DFT results

compound & symmetry & system & theory & largest spin moment on one atom [μB] \\
\hline
Co1 Rh2 Se4 & C2/m, monoclinic & shear strain of +5.4% between the [001] and [010] directions & DFT-HSE06 & 1.377 \\